Crystal  Space group  Method  Remark  Energy relative to the P2/c order [meV/atom]
InTaO4  C2  PBEsol  -  39.37
ScTaO4  P21212  r²SCAN  -  41.65
monoclinic AlNiCoSi2  P2_1/m  HSE06  doubtful: it includes the strain energy of another functional's geometry  3.668
orthorhombic TaGaO4  P2_12_12  HSE12  doubtful: it includes the strain energy of another functional's geometry  45.94
ZnWSe4  P21212  r²SCAN  doubtful: it includes the strain energy of another functional's geometry  7.843
orthorhombic HgIn4Te3  Cmmm  PET-OMat-S (machine-learned potential)  -  1.621
orthorhombic Sn3GeTe4  Pmmm  HSE06  doubtful: it includes the strain energy of another functional's geometry  -0.976
orthorhombic MoPtO4  Pnc2  LDA  doubtful: it includes the strain energy of another functional's geometry  75.14
triclinic WZnO4  P1  PET-OMAD-S (machine-learned potential)  -  100.9